Calculated properties

We ran LDA on the barium rhodium hydride Ba2RhH4 (I4/mmm) and found that its volume is 16.6 Å³ per atom. We ran r²SCAN+rVV10 on titanium monotelluride (P63/mmc) and found that its largest atomic moment is 1.27 μB, its magnetisation is 0.00 T, its size of the spin polarisation at Fermi level is 0.0 % and its lead of parallel spins over the best other order is -91 meV per magnetic atom.